DFT results

step in which adsorbed CHCHC(CC)CHCHCC and adsorbed O react to give adsorbed CCHC(CC)CHCHCC and adsorbed OH on Ru(0001) | harmonic transition-state theory on RPBE//rev-vdW-DF2 | log10 of the forward rate constant in s⁻¹ at 200 °C, per site at unit coverages: -0.3 | log10 of the forward rate constant in s⁻¹ at 300 °C, per site at unit coverages: 2.1 | log10 of the forward rate constant in s⁻¹ at 400 °C, per site at unit coverages: 3.8 | base-10 logarithm of the per-site reverse rate constant in s⁻¹ at 300 °C and unit coverages: 5.3
reaction MoO2(acac)2* + H* → MoO2(acac)* + Hacac* on Mo(110), Hacac: acetylacetone (enol), acac: acetylacetonate | harmonic transition-state theory on optB88-vdW//rev-vdW-DF2 (remark: the same calculation in rev-vdW-DF2 missed its lab check on barriers; the saddle is only one stage's, and another may be higher; DFT didn't follow the whole path) | log10 of the forward rate constant in s⁻¹ at 200 °C, per site at unit coverages: -5.7 | log10 of the forward rate constant in s⁻¹ at 300 °C, per site at unit coverages: -2.4 | log10 of the forward rate constant in s⁻¹ at 400 °C, per site at unit coverages: -0.1 | base-10 logarithm of the per-site reverse rate constant in s⁻¹ at 300 °C and unit coverages: 0.3
formation of adsorbed 1,3-cyclohexadiene and H* from cyclo[CH2CH2CH2CHCHCH]* on Rh(111), chd: 1,3-cyclohexadiene | harmonic transition-state theory on optB88-vdW//rev-vdW-DF2 (remark: the same calculation in rev-vdW-DF2 missed its lab check on barriers) | log10 of the rate constant of the forward reaction in s⁻¹ at 200 °C: 7.7 | log10 of the rate constant of the forward reaction in s⁻¹ at 300 °C: 8.6 | log10 of the rate constant of the forward reaction in s⁻¹ at 400 °C: 9.3 | base-10 logarithm of the per-site reverse rate constant in s⁻¹ at 300 °C and unit coverages: 6.6
reaction cyclo[CH(SiCl)CHCHCHCH]* → cyclo[CH(Si)CHCHCHCH]* + Cl* on Mo/Si-terminated tetragonal MoSi2(110) | harmonic transition-state theory on r2SCAN+rVV10//rev-vdW-DF2 (remark: the same calculation in rev-vdW-DF2 missed its lab check on barriers; the saddle is mainly another motion than the bond's breaking) | log10 of the rate constant of the forward reaction in s⁻¹ at 200 °C: 5.5 | log10 of the rate constant of the forward reaction in s⁻¹ at 300 °C: 6.9 | log10 of the rate constant of the forward reaction in s⁻¹ at 400 °C: 8.0 | base-10 logarithm of the per-site reverse rate constant in s⁻¹ at 300 °C and unit coverages: 7.7
the reaction IrO(EtCp)* → IrO* + (EtCp)* on Ir(111) | harmonic transition-state theory on RPBE//rev-vdW-DF2 (remark: a much lower path may exist; DFT didn't follow the whole path) | log10 of the rate constant of the forward reaction in s⁻¹ at 200 °C: -2.6 | log10 of the rate constant of the forward reaction in s⁻¹ at 300 °C: 0.0 | log10 of the rate constant of the forward reaction in s⁻¹ at 400 °C: 1.9 | base-10 logarithm of the per-site reverse rate constant in s⁻¹ at 300 °C and unit coverages: -5.1